Formula  Symmetry  Case  Method  Charge-state transition level (3+/1+) referenced to the VBM [eV]  Charge-state transition level (3+/1+) under the CBM [eV]  Charge-state transition level (1+/0) referenced to the VBM [eV]  Charge-state transition level (1+/0) under the CBM [eV]  Charge-state transition level (0/1−) referenced to the VBM [eV]  Charge-state transition level (0/1−) under the CBM [eV]
4H-SiC  No. 186  Sc–Si complex (ScSi–SiC)  HSE06 hybrid DFT  0.90  2.24  0.91  2.23  1.42  1.72